Computed values

CO (space group No. 62), (100) surface plane
functional: r2SCAN+rVV10
surface energy: 0.1 J/m2

hexagonal ZrO, (21$\bar{3}$0) surface plane
functional: PBEsol
surface energy: 2.0 J/m2

NbSe5 (space group C2/m), (100) surface
functional: rev-vdW-DF2
surface energy: 0.3 J/m2

Sr$_{3}$Ni$_{7}$N$_{4}$ (space group No. 71), (001) surface plane
functional: r2SCAN
surface energy: 0.9 J/m2

CrGe$_{2}$ (space group No. 180), (22$\bar{4}$3) surface plane, without spin polarization
functional: PBEsol
surface energy: 1.4 J/m2

In$_{4}$SnS$_{4}$ (space group No. 205), (100) surface plane
functional: r2SCAN
surface energy: 0.6 J/m2

PrNi (space group Cmcm), (010) surface, no spin
functional: r2SCAN
surface energy: 0.7 J/m2

Y2Si3O3N4 (space group P-421m), (102) surface
functional: r2SCAN
surface energy: 1.8 J/m2

La$_{3}$CdAlS$_{7}$ (space group No. 173), (21$\bar{3}$1) surface plane
functional: r2SCAN
surface energy: 0.7 J/m2

orthorhombic Al10 Ce1 Fe2 (space group Cmcm), (010) surface plane
functional: r2SCAN
surface energy: 1.4 J/m2

γ-Ni$_{2}$SiO$_{4}$, (100) surface plane
functional: r2SCAN
remark: may be polar
surface energy: 2.2 J/m2

NbBrCl$_{4}$ (space group No. 2), (001) surface plane
functional: r2SCAN+rVV10
surface energy: 0.1 J/m2

Zr2Mn3Ni (space group R-3m), (12-32) surface
functional: r2SCAN
surface energy: 2.0 J/m2

Ca$_{16}$FeSi$_{7}$O$_{32}$ (space group No. 1), (010) surface plane
functional: r2SCAN
surface energy: 0.9 J/m2

Au (space group Fm-3m), (211) surface
functional: r2SCAN
surface energy: 1.0 J/m2
experiment: Au (Fm-3m): mean surface energy = 1.41 J/m² (at melting point, in vacuum, zero creep)

Ba$_{2}$Sb$_{3}$ (space group No. 14), (10$\bar{2}$) surface plane
functional: r2SCAN+rVV10
surface energy: 0.6 J/m2

Ba$_{4}$SrHf$_{5}$O$_{15}$ (space group No. 166), (01$\bar{1}$8) surface plane
functional: r2SCAN
surface energy: 1.3 J/m2

Ba$_{3}$Nb$_{4}$O$_{12}$ (space group No. 123), (111) surface plane
functional: r2SCAN
surface energy: 1.2 J/m2

orthorhombic ordered In0.5Ga0.5AlO3 (space group Pna21), (011)-oriented surface
functional: r2SCAN
remark: may be polar
surface energy: 1.2 J/m2

RbNbSBr4 (space group P4/n), (001) surface
functional: r2SCAN
surface energy: 0.1 J/m2

ZrVMo (space group Imma), (013) surface
functional: r2SCAN
surface energy: 2.4 J/m2

In3Sn (space group C2/m), (100) surface
functional: RPBE
surface energy: 0.2 J/m2

Sr3Co2O6 (space group R-3c), (11-23) surface
functional: r2SCAN
surface energy: 0.9 J/m2

Zr$_{5}$InPb$_{3}$ (space group No. 193), (11$\bar{2}$0) surface plane
functional: r2SCAN
surface energy: 1.4 J/m2